DFT results

Within LDA on r2SCAN+rVV10 geometries, a polar o-phase (Pca21) HfO2 (011) film with 8 layers of metal ions and vacuum on both sides (polar axis ∥ c, 1×2 cell (74 Å²), OH⁻ adsorption on the (+) face and H⁺ adsorption on the (−) face, 3 each per cell) (remark: not checked against measurements; it may have no barrier to the lower form; sensitive to the arrangement of H; only metastable) is found to have a vacuum level difference between the polar faces (positive minus negative) of 0.10 eV. A pair made of O-site F and O-site F (F_O–F_O) in magnesia (charge +1, spin 1/2, about D2h symmetry, nucleus: O with 6 Mg at 2.09 to 2.10 Å, 4.66 Å from the atom with the most spin, mean of 8 alike) was studied in r2SCAN on HSE06 geometries (remark: this charge is never the stable one; in a test radical the isotropic part was over 25% off the all-electron value), where its isotropic hyperfine parameter a for ¹⁷O equals -11.3 MHz and its electron–nuclear dipolar coupling constant T for ¹⁷O (A∥ = A_iso + 2T) equals -0.13 MHz. Within HISS, an N dangling bond (backed by three Ga) near the interface of HfO2 on GaN(0001) (1.2 Å into the GaN from interface 2, the N face, (000-1), of GaN against HfO2, total charge 0, reaction: N• + H2 → N-H + H) (remark: one path at one site in one model; the released atom ends up bonded, not free; not checked against measurements) is found to have an energy of the initial state with respect to the neutral dangling bond plus free H2 of 0.91 eV and an energy at the top of the minimum-energy path relative to the unreacted neutral dangling bond and isolated H2 of 1.24 eV. Within r2SCAN+rVV10, one Mo atom coadsorbed with 0.25 monolayer of N on Pt(111) (remark: not checked against measurements; the adatom is metastable, as it's lower once it enters or rearranges the surface; it may sink or react before it hops; the program warned about an electronic state; the added element's arrangement is assumed) is found to have a hopping barrier along the easiest diffusion direction of 0.912 eV. Within rev-vdW-DF2, the reaction AlI3* → AlI2* + I* on Al/Ni-terminated NiAl(110) precovered with 3.0 (EtCp) per nm² (1.64 nm² cell) (remark: the saddle has no imaginary mode on a rigid slab) is found to have an aluminum-iodine distance in the activated complex (bond being broken) of 3.68 Å, a Bader charge on the adsorbate in the transition state (net) of -0.06 e and a ZPE correction to E_a,fwd of -0.02 eV. The etch step (*NH)(*O)2SiF + H2O(g) → (*O)2SiF(OH)···*NH2 (H2O adding across the Si-N back bond; NH in place of one of the site's O neighbours) on α-cristobalite SiO2(101) with 4.9 single silanols per nm² (1.63 nm² cell) was studied in r2SCAN+rVV10, where its silicon-oxygen distance in the transition-state geometry, for the bond that forms equals 1.89 Å, its nitrogen-hydrogen distance in the transition-state geometry, for the bond that forms equals 1.26 Å, its O-H separation at the saddle point (bond broken in the reaction) equals 1.25 Å and its lower bound on the magnitude of the transition-state imaginary frequency equals 1098 cm^-1. MoO2I2(ads) → MoO2I(ads) + I(ads) on Mo(321) at a CO precoverage of 7.2 nm⁻² (slab cell with a surface area of 1.11 nm²) was studied in r2SCAN+rVV10//rev-vdW-DF2 (remark: the same calculation in rev-vdW-DF2 missed its lab check on clean surfaces' barriers; the layer rearranges into a higher form than its reference, and a lower one may exist; it may split as it lands; the saddle has no imaginary mode on a rigid slab; the surface itself rearranges; the top lies below the separated reactants or products), where its transition-state energy relative to the adsorbed reactant equals -0.02 eV. A gain peak (mostly the antisymmetric C-H stretch of CH3 bonded to N; the lower in wavenumber of 2 such) in the infrared difference spectrum (after less before, reacting groups only, field normal to the surface, 20 cm-1 line width) of the step SiMe3(NMe2) → SiMe3* + NMe2* on adsorbate-free hexagonal La2O3(0001) (1.2 nm² per periodic cell) was studied in r2SCAN+rVV10 (remark: such values missed their lab check in r2SCAN+rVV10; the product may have lower forms), where its harmonic vibrational wavenumber ν̃ equals 2953 cm^-1. one H atom on freestanding graphene with an SW defect (activated complex for permeation) was studied in r2SCAN+rVV10 (remark: bonds of the sheet break open), where its guest–midplane distance equals 0.01 Å, its q_Bader(H) equals 0.08 e, its magnetic moment on H within the projector augmented-wave sphere equals 0.01 Bohr magnetons, its shortest guest–sheet H–C distance equals 1.04 Å, its maximum displacement of the membrane atoms equals 1.11 Å and its distortion energy of the sheet equals 4.30 eV. Within ωB97M-V//ωB97X-D3(BJ), the vapor-phase conversion of MoO2I2 and BCl3 into MoO2ClI and BCl2I by exchange of ligands (remark: not checked against measurements) is found to have an enthalpy change from reactants to products at 298 K of 28.4 kJ mol⁻¹, a Gibbs free energy of reaction at 100 °C and 1 bar of 21.5 kJ mol⁻¹, a Gibbs free energy of reaction at 200 °C and 1 bar of 19.5 kJ mol⁻¹, a Gibbs free energy of reaction at 300 °C and 1 bar of 17.5 kJ mol⁻¹ and a Gibbs free energy of reaction at 400 °C and 1 bar of 15.4 kJ mol⁻¹. the gas-phase dissociative electron attachment e⁻ + TeCl(OtBu) → Te(OtBu)⁻ + Cl was studied in PBE0-D3(BJ)//ωB97X-D3(BJ) (remark: not checked against measurements), where its thermodynamic threshold energy at 0 K equals 0.99 eV. Within r2SCAN+rVV10 + harmonic transition-state theory on rescaled rev-vdW-DF2 geometries and vibrations, out-diffusion of F toward the Si/Ti-terminated C54 TiSi2(131) surface (axes a < b < c, the most weakly bound atom of an adsorbed layer of 9.5 F atoms/nm² (7 per cell), with the others left on the surface, from its most stable site up to 2.15 Å deep to that on the surface) (remark: not checked against measurements; metastable, as a structure with a displaced host atom lies over 1 eV lower; rough, as the saddle is mainly a motion of other atoms; the saddle leads to a state with another adatom moved) is found to have a rate constant at 200 °C expressed as log₁₀(k/s⁻¹) of 11.9, a rate constant at 300 °C expressed as log₁₀(k/s⁻¹) of 12.1 and a rate constant at 400 °C expressed as log₁₀(k/s⁻¹) of 12.2.